Calculated properties

r²SCAN run on LaNi4Cd [F-43m] finished: bulk modulus = 128 GPa
r²SCAN run on ZrAl2Si (zirconium aluminum silicide) [I4/mmm, No. 139] finished: bulk modulus = 118 GPa
r²SCAN run on CsNb3O6 (cesium niobium oxide) [P-62m, No. 189] finished: theoretical least direct gap = 0.37 eV
r2SCAN+rVV10 run on Li2BeGeSe4 [Pmn21, No. 31] finished: volume = 21.3 Å³/atom
r²SCAN run on NdThCN (111) surface [P4/nmm, No. 129] finished: work function = 2.34 eV
HSE06 run on Li2Mg3Ge2Se8 [P21/m, No. 11] finished: theoretical band gap = 2.08 eV
r²SCAN run on Fe-Pt-Ga compound FePt3Ga4 [R3, No. 146] finished: volume = 14.7 Å³/atom
r²SCAN run on Ti3O5 (titanium oxide) [C2/m, No. 12], (301)-oriented surface finished: work function = 3.47 eV
r²SCAN run on Li3CuAl2O4F2 [P63/mmc, No. 194] finished: net moment = 0.00 μB/atom
r²SCAN run on NaSr15Ir8Ta8O48 [P1, No. 1], neutral missing O atom (VO) finished: change of the net moment by a vacancy = 0.86 μB
r²SCAN run on Pt3B (platinum boride) [Cm, No. 8] finished: energy of formation = -0.23 eV/atom
band alignment (HSE06, as a correction to r2SCAN+rVV10) run on SrCu2O2 [I41/amd], (100) surface, against: GaAs finished: barrier for electrons from GaAs by HSE06 at the most stable face = 2.54 eV, barrier for holes from GaAs by HSE06 at the most stable face = -0.85 eV, limiting barrier from GaAs by HSE06 = -0.85 eV
r²SCAN run on La-Pd-Zn compound La3Pd4Zn7 [C2/m, No. 12], (100)-oriented surface finished: work function = 3.03 eV
r2SCAN+rVV10 run on ordered Mg0.25Zn0.75Po [P-43m, No. 215] finished: energy of formation = -0.37 eV/atom
r2SCAN+U run on CaCuO2 [P4/mmm] finished: theoretical band gap = 0.85 eV; vs lab value: band gap 1.5 eV
the study of a defect (r2SCAN, against HSE06's band edges, with one trapped carrier's self-interaction removed) run on MgGaGeN3 [P3m1, No. 156], C replacing N (CN) finished: defect's formation energy in mid-gap, under the growth that favours it = 0.39 eV
derived from HSE06, and from the study of self-trapping (r2SCAN, with the carrier's self-interaction removed), with any spin-orbit correction run on Cs2Rb2NaSnWO3F9 [R3m, No. 160] finished: theoretical band gap, with any spin-orbit shift, less the depth of the self-trapped electron's level = 1.37 eV
HSE06 run on Cd3SiO4F2 [P21/m, No. 11] finished: net moment = 0.00 μB/atom
r²SCAN run on MnFe4As4 (manganese iron arsenide) [I4/m, No. 87] (remark: the magnetic order is undecided) finished: net moment = 0.00 μB/atom
r²SCAN run on ThP2O7 [P212121] finished: energy of formation = -2.97 eV/atom
r²SCAN run on Ta-Ni compound TaNi [P4/nmm, No. 129], (001)-oriented surface, no spin finished: surface energy = 2.49 J/m2
r²SCAN run on NaLi4CuSb2 (sodium lithium copper antimonide) [R3m, No. 160] finished: density = 4.23 g/cm³, energy above competing phases = 48 meV/atom, cohesive energy = 2.60 eV/atom
r²SCAN run on AgCdIn2V3O12 [C2/c] finished: energy of formation = -2.09 eV/atom
r²SCAN run on ScS (scandium sulfide) [R3m, No. 160] finished: density = 3.58 g/cm³, energy above competing phases = 40 meV/atom, cohesive energy = 5.56 eV/atom, states at Fermi level = 0.22 per eV per atom; vs lab value: ScS (Fm-3m): density 3.59 g/cm³ (pycnometry)
r²SCAN run on Ni2SiP5 (10-1) surface [C2/m, No. 12], no spin finished: surface energy = 1.05 J/m2
r²SCAN run on Pa2SnO6 (protactinium tin oxide) [Cmcm, No. 63] finished: volume = 15.4 Å³/atom
HSE06 run on Ba3Zn2(BO3)3F [Pnma, No. 62] finished: theoretical least direct gap = 5.27 eV, theoretical band gap with spin-orbit coupling = 5.27 eV, density = 4.69 g/cm³, energy above competing phases = 12 meV/atom
r²SCAN run on Hf2Ta2AlC3 (hafnium tantalum aluminum carbide) [P63/mmc, No. 194], (10-10)-oriented surface finished: surface energy = 2.21 J/m2
r²SCAN run on Ta2Ni21B6 [Fm-3m], (111) surface, no spin finished: surface energy = 2.47 J/m2
r²SCAN run on Ca3O(CO4) [I4/mcm, No. 140] finished: shear modulus = 50 GPa, Young's modulus = 132 GPa
r²SCAN run on NiWN2 [P63/mmc] finished: net moment = 0.00 μB/atom
r²SCAN run on LaNiPdP2 (lanthanum nickel palladium phosphide) [P4/nmm, No. 129], (101)-oriented surface, no spin finished: surface energy = 1.16 J/m2